DFT results

formula	space group	method	shear modulus μ [GPa]	Young modulus [GPa]
trigonal MoNb6B8C3	P-3m1, trigonal	r2SCAN	196	484